Calculations on Nb2ZrVB3 (space group Cm, No. 8) with PET-OMAD-S (machine-learned potential) yield a bulk modulus of 167 GPa.
With DFT (PBEsol), we obtain for InGa4As2Sb3 (space group I-4m2) a bulk modulus of 54 GPa.
Calculations on In2AuCoSb2 (space group R-3m) with PET-OMat-S (machine-learned potential) yield a bulk modulus of 80 GPa.
Calculations on BaSrGe3 (space group Cmcm) with PET-OMAD-S (machine-learned potential) yield a bulk modulus of 40 GPa.